gas-phase dissociation SiMe3(NHMe) → SiMe2(NHMe) + CH3 by CCSD(T)//ωB97X-D3(BJ) (remark: not checked against measurements) → ΔE_diss(0 K) 3.88 eV
the gas-phase dissociation SnFCl3 → SnCl3 + F by B2GP-PLYP-D3(BJ)//ωB97X-D3(BJ) (remark: not checked against measurements) → ΔE_diss(0 K) 4.54 eV
gas-phase dissociation StBu → (CH3)2CS + CH3, parent molecule: tert-butanethiyl radical by B2GP-PLYP-D3(BJ)//ωB97X-D3(BJ) (remark: not checked against measurements) → ΔE_diss(0 K) 1.29 eV
gas-phase ZnCl(OSiH3) fragmentation yielding ZnCl and SiH3O by r2SCAN-D4//ωB97X-D3(BJ) (remark: not checked against measurements) → ΔE_diss(0 K) 4.18 eV
F atom loss from gaseous MgF(NH2) to form Mg(NH2) by B2GP-PLYP-D3(BJ)//ωB97X-D3(BJ) (remark: not checked against measurements) → ΔE_diss(0 K) 6.04 eV
gas-phase dissociation Si(iPr)F3 → SiF3 + iPr by ωB97M-V//ωB97X-D3(BJ) (remark: not checked against measurements) → ΔE_diss(0 K) 4.07 eV
Cl atom loss from gaseous WHCl4 to form WHCl3 by CCSD(T)//ωB97X-D3(BJ) (remark: not checked against measurements) → ΔE_diss(0 K) 2.85 eV
the gas-phase dissociation AlH(OSiH3) → Al(OSiH3) + H by B2GP-PLYP-D3(BJ)//ωB97X-D3(BJ) (remark: not checked against measurements) → ΔE_diss(0 K) 1.40 eV
gas-phase ScCl3(AsH3) fragmentation yielding ScCl3 and AsH3 by r2SCAN-D4//ωB97X-D3(BJ) (remark: not checked against measurements) → ΔE_diss(0 K) 0.78 eV
Cl atom loss from gaseous ZrOCl2 to form ZrOCl by PBE0-D3(BJ)//ωB97X-D3(BJ) (remark: not checked against measurements) → ΔE_diss(0 K) 5.00 eV
gas-phase dissociation SiEt3 → SiEt2 + C2H5 by CCSD(T)//ωB97X-D3(BJ) (remark: not checked against measurements) → ΔE_diss(0 K) 2.50 eV
the gas-phase dissociation GeCl2Br → GeCl2 + Br by ωB97M-V//ωB97X-D3(BJ) (remark: not checked against measurements) → ΔE_diss(0 K) 1.26 eV
gas-phase diatomic SeCl dissociating to Se + Cl by ωB97M-V//ωB97X-D3(BJ) (remark: not checked against measurements) → ΔE_diss(0 K) 2.72 eV
F atom loss from gaseous AlHFCl to form AlHCl by ωB97M-V//ωB97X-D3(BJ) (remark: not checked against measurements) → ΔE_diss(0 K) 6.75 eV
the gas-phase dissociation ZnMeI → ZnI + CH3 by B2GP-PLYP-D3(BJ)//ωB97X-D3(BJ) (remark: not checked against measurements) → ΔE_diss(0 K) 2.98 eV
gas-phase dissociation ZrCpF2 → ZrCpF + F by ωB97M-V//ωB97X-D3(BJ) (remark: not checked against measurements) → ΔE_diss(0 K) 6.75 eV
the gas-phase dissociation InCl2(OH) → InCl2 + OH by PBE0-D3(BJ)//ωB97X-D3(BJ) (remark: not checked against measurements) → ΔE_diss(0 K) 3.31 eV
gas-phase dissociation tBuNHNH2 → (CH3)3CNNH2 + H, parent molecule: tert-butylhydrazine by ωB97M-V//ωB97X-D3(BJ) (remark: not checked against measurements) → ΔE_diss(0 K) 3.37 eV
gas-phase dissociation PH2(NEtMe) → PH(NEtMe) + H by r2SCAN-D4//ωB97X-D3(BJ) (remark: not checked against measurements) → ΔE_diss(0 K) 2.97 eV
gas-phase dissociation VO(OiPr) → V(OiPr) + O by PBE0-D3(BJ)//ωB97X-D3(BJ) (remark: not checked against measurements) → ΔE_diss(0 K) 6.18 eV
gas-phase Zr(SiH3)Cl3 fragmentation yielding ZrCl3 and SiH3 by ωB97M-V//ωB97X-D3(BJ) (remark: not checked against measurements) → ΔE_diss(0 K) 2.34 eV
the gas-phase dissociation SiH2(OH)2 → SiH2(OH) + OH by CCSD(T)//ωB97X-D3(BJ) (remark: not checked against measurements) → ΔE_diss(0 K) 5.63 eV
the gas-phase dissociation Re(OMe) → Re + OCH3 by B2GP-PLYP-D3(BJ)//ωB97X-D3(BJ) (remark: not checked against measurements) → ΔE_diss(0 K) 2.88 eV
gas-phase dissociation AlCl2(Me-amd) → AlCl(Me-amd) + Cl, Me-amd: N,N'-dimethylacetamidinato by PBE0-D3(BJ)//ωB97X-D3(BJ) (remark: not checked against measurements) → ΔE_diss(0 K) 5.22 eV